rSCAN gives Al2As3Ga4P3 (#8) (remark: doubtful: it includes the strain energy of another functional's geometry) an excess enthalpy over a mechanical mixture of P3m1 Ga2PAs and P3m1 Al2PAs of 2.454 meV atom⁻¹.